Within PET-OMat-S (machine-learned potential), ordered CuS0.5Se0.5 (space group R-3m) is found to have a polycrystalline shear modulus in the Voigt-Reuss-Hill approximation of 36.63 GPa, an E_VRH of 97.48 GPa, a max. Γ phonon freq. (computed cell) of 263.5 cm⁻¹, a Poisson's ratio (Voigt–Reuss–Hill average) of 0.331, a longitudinal wave speed cL in a polycrystal of 4.780 km/s and a vt (polycrystal) of 2.404 km/s.
cesium potassium magnesium telluride (CsKMgTe2) (space group P-4m2) was studied in PBEsol, where its polycrystalline shear modulus in the Voigt-Reuss-Hill approximation equals 6.77 GPa, its E_VRH equals 18.29 GPa, its stiffness matrix element C11 equals 29.19 GPa, its stiffness matrix element C12 equals 14.69 GPa and its stiffness matrix element C13 equals 15.11 GPa.
Within PET-OMat-S (machine-learned potential), the Ta-Ir-Co compound TaIrCo2 (space group P4/mmm) is found to have a polycrystalline shear modulus in the Voigt-Reuss-Hill approximation of 154.8 GPa, an E_VRH of 386.8 GPa, a stiffness matrix element C11 of 417.1 GPa, a stiffness matrix element C12 of 223.5 GPa, a stiffness matrix element C13 of 162.9 GPa and a stiffness matrix element C33 of 390.8 GPa.
Within PET-OMAD-S (machine-learned potential), LiSbTe2 (space group R-3m) is found to have a polycrystalline shear modulus in the Voigt-Reuss-Hill approximation of 22.03 GPa, an E_VRH of 53.19 GPa, a stiffness matrix element C11 of 60.95 GPa, a stiffness matrix element C12 of 17.57 GPa, a stiffness matrix element C13 of 16.46 GPa and a stiffness matrix element C33 of 50.64 GPa.
As measured, Co (Fm-3m) has a Young's modulus of 199.7 GPa (β (fcc), 298 K). As measured, Co (P63/mmc) has a shear modulus of 79 GPa. Co (space group Fm-3m) was studied in EAM (force field), where its polycrystalline shear modulus in the Voigt-Reuss-Hill approximation equals 83.96 GPa, its E_VRH equals 220.5 GPa and its total energy relative to the hexagonal close-packed (A3) phase equals 6.18 meV atom⁻¹.
ZrSiS (space group P4/nmm) was studied in MACE-MPA-0 (machine-learned potential), where its polycrystalline shear modulus in the Voigt-Reuss-Hill approximation equals 110.0 GPa, its E_VRH equals 263.1 GPa, its stiffness matrix element C11 equals 287.0 GPa, its stiffness matrix element C12 equals 112.7 GPa, its stiffness matrix element C13 equals 63.84 GPa and its stiffness matrix element C33 equals 254.2 GPa.
PbSn2SSe2 (space group P3m1) was studied in PBEsol, where its polycrystalline shear modulus in the Voigt-Reuss-Hill approximation equals 31.96 GPa, its E_VRH equals 80.70 GPa, its stiffness matrix element C11 equals 97.28 GPa, its stiffness matrix element C12 equals 28.92 GPa, its stiffness matrix element C13 equals 43.93 GPa and its stiffness matrix element C33 equals 81.49 GPa.
the Ta-Mo-Ir-Ag compound TaMoIrAg (space group Pmm2) was studied in PET-OMat-S (machine-learned potential), where its polycrystalline shear modulus in the Voigt-Reuss-Hill approximation equals 54.86 GPa, its E_VRH equals 151.8 GPa, its Poisson's ratio (Voigt–Reuss–Hill average) equals 0.384, its longitudinal wave speed cL in a polycrystal equals 4.426 km/s, its vt (polycrystal) equals 1.923 km/s and its Debye temperature from elastic constants equals 255.8 K.
Within Stillinger-Weber (force field), ordered Cd0.8Hg0.2S (space group P3m1) is found to have a polycrystalline shear modulus in the Voigt-Reuss-Hill approximation of 37.64 GPa, an E_VRH of 94.04 GPa, a stiffness matrix element C11 of 115.0 GPa, a stiffness matrix element C12 of 37.91 GPa, a stiffness matrix element C13 of 34.14 GPa and a stiffness matrix element C33 of 120.0 GPa.
ordered Ge1.5Si1.5N4 (space group C2) was studied in PET-OMat-S (machine-learned potential), where its polycrystalline shear modulus in the Voigt-Reuss-Hill approximation equals 127.4 GPa and its E_VRH equals 319.3 GPa.
Within PET-OMAD-S (machine-learned potential), the Ti-In compound TiIn (space group P4/mmm) is found to have a polycrystalline shear modulus in the Voigt-Reuss-Hill approximation of 52.81 GPa, an E_VRH of 134.2 GPa, a stiffness matrix element C11 of 174.5 GPa, a stiffness matrix element C12 of 50.72 GPa, a stiffness matrix element C13 of 71.22 GPa and a stiffness matrix element C33 of 143.3 GPa.
Within PET-OMat-S (machine-learned potential), ordered GaTa0.5Nb0.5N2 (space group P-6m2) is found to have a polycrystalline shear modulus in the Voigt-Reuss-Hill approximation of 168.8 GPa, an E_VRH of 417.1 GPa, a stiffness matrix element C11 of 518.5 GPa, a stiffness matrix element C12 of 159.0 GPa, a stiffness matrix element C13 of 111.7 GPa and a stiffness matrix element C33 of 566.0 GPa.
Within PET-MAD-S 1.6 (machine-learned potential), the Ru-Rh-Al compound RuRhAl2 (space group Fm-3m) is found to have a polycrystalline shear modulus in the Voigt-Reuss-Hill approximation of 109.9 GPa, an E_VRH of 277.5 GPa, a stiffness matrix element C11 of 327.3 GPa, a stiffness matrix element C12 of 128.2 GPa, a stiffness matrix element C44 of 117.4 GPa and a Poisson's ratio (Voigt–Reuss–Hill average) of 0.262.
Within PET-MAD-S 1.6 (machine-learned potential), Si3Sb4 (space group I-43d) is found to have a polycrystalline shear modulus in the Voigt-Reuss-Hill approximation of 14.68 GPa, an E_VRH of 38.92 GPa, a stiffness matrix element C11 of 43.98 GPa, a stiffness matrix element C12 of 33.91 GPa and a stiffness matrix element C44 of 28.94 GPa.
the Co-Pt-Pd-Zn compound CoPtPdZn (space group Pmm2) was studied in SevenNet-l3i5 (machine-learned potential), where its polycrystalline shear modulus in the Voigt-Reuss-Hill approximation equals 38.31 GPa, its E_VRH equals 105.2 GPa, its Poisson's ratio (Voigt–Reuss–Hill average) equals 0.373, its longitudinal wave speed cL in a polycrystal equals 3.908 km/s, its vt (polycrystal) equals 1.758 km/s and its Debye temperature from elastic constants equals 243.4 K.
Mn5PtNi4 (space group P4/mmm) was studied in SevenNet-0 (machine-learned potential), where its polycrystalline shear modulus in the Voigt-Reuss-Hill approximation equals 27.99 GPa, its E_VRH equals 79.32 GPa, its stiffness matrix element C11 equals 172.3 GPa, its stiffness matrix element C12 equals 144.9 GPa, its stiffness matrix element C13 equals 158.5 GPa and its stiffness matrix element C33 equals 178.1 GPa.